First-principles data

When trigonal HgMg2S3 (space group P3m1) is calculated with PBEsol, the direction-averaged hole mass mh (harmonic mean) is 0.365 m_e.
We ran r2SCAN+rVV10 on Au2In2SnSb (space group R3m) and found that its heat of formation is -0.1 eV/atom.